Simulation summary

Task: estimate the r2SCAN+rVV10 result for Si₃As₄ [#121].
Answer: ρ 4.23 g/cm3, signed distance to the hull of all other phases (positive above) 53 meV/atom and energy of cohesion 3.87 eV per atom

In the lab, FeO2H (Cmcm) shows a density of 4.09 g/cm³ (lepidocrocite, specific gravity).
Q: What does r2SCAN+U give for lepidocrocite (ferric oxyhydroxide) [#63]?
A: The ρ is 4.19 g/cm3 and the signed distance to the hull of all other phases (positive above) is 60 meV/atom.

Q: What does PBEsol give for La2Zn5Al [Amm2]?
A: The ρ is 6.66 g/cm3, the signed distance to the hull of all other phases (positive above) is 16 meV/atom and the N(E_F) is 0.51 per eV per atom.

Q: What does r2SCAN give for BaZn₂Si₂O₇ [#63]?
A: The ρ is 4.30 g/cm3, the signed distance to the hull of all other phases (positive above) is -3 meV/atom and the energy of cohesion is 5.51 eV per atom.

Task: estimate the r2SCAN+rVV10 result for Nb₂B₃ [#63].
Answer: ρ 7.22 g/cm3, signed distance to the hull of all other phases (positive above) -7 meV/atom, energy of cohesion 7.33 eV per atom and N(E_F) 0.26 per eV per atom

Q: What does r2SCAN give for Sc₄RhIn₃ [#123]?
A: The ρ is 6.22 g/cm3, the signed distance to the hull of all other phases (positive above) is 17 meV/atom, the energy of cohesion is 4.27 eV per atom and the N(E_F) is 0.55 per eV per atom.

Task: estimate the r2SCAN+rVV10 result for In₄SnSe₈ [#160].
Answer: ρ 5.75 g/cm3, signed distance to the hull of all other phases (positive above) 12 meV/atom and energy of cohesion 3.35 eV per atom

Task: estimate the r2SCAN result for VFe₃Al₂ [#65].
Answer: ρ 6.30 g/cm3, signed distance to the hull of all other phases (positive above) 61 meV/atom, energy of cohesion 4.51 eV per atom and N(E_F) 0.62 per eV per atom